Computed values

## clean W(110) surface, reaction [C2H3O2]* + Hf(NEtMe)4 → NEtMe* + [C2H3O2]Hf(NEtMe)3* (Hf(NEtMe)4 = tetrakis(ethylmethylamido)hafnium) at a full inhibitor layer of acetic acid (bound by AcOH → C2H3O2* + ½ H2; 7.4 per nm²), 1.48 nm² surface unit cell
rev-vdW-DF2//r²SCAN+rVV10 results
remark: not checked against measurements; a surface atom is drawn up, over an unknown barrier; from a constrained structure, not a true saddle
transition-state energy (relative to the separated reactants): 7.79 eV
activation barrier (from the adsorbed state): 8.36 eV

## interstitially incorporated Ru in amorphous ZrO₂, defect charge 0, ensemble average over cells
DFT (r2SCAN) results
remark: a learned potential made the glass; an electronic state is unsure
Bader charge of Ru (at the transition state of migration): 0.39 e
net spin moment (at the transition state of migration): 0.7 μB
distance from Ru to its nearest atom (at the transition state of migration): 2.01 Å
strain energy of the glass (at the transition state of migration): 3.45 eV

## AlMe2Cl adsorbed on Si0.5Ge0.5(100), with OH on each dimer's Si and H on its Ge, on alternate sides of the row, adsorbed without dissociation, 0.82/nm²
RPBE-D3//r²SCAN+rVV10 results
remark: not checked against measurements; one random arrangement of the alloy; counts from the monomer, though the vapour can be largely dimers
adsorption energy (negative if bound): -1.35 eV

## hydrogenated amorphous silicon carbide (SiC:H) with 42% H (modelled as Si40C44H60), reaction Si-Si + H2 → Si-H + H-Si of one molecule with one Si-Si bond, at one 2.29 Å bond picked for a low transition state, with the attacked Si bonded to 2 C and 2 Si, and the leaving Si to 1 H, 2 C and 1 Si at angles of 94°, 107° and 116° to the bond
PBE0-D3(BJ) on r²SCAN+rVV10 geometries results
remark: the same calculation in r2SCAN+rVV10 missed its lab check on reaction energies; the glass is a bond-switching model; other bonds change too
reaction energy (from the free gas and the empty glass, negative if favourable): 0.10 eV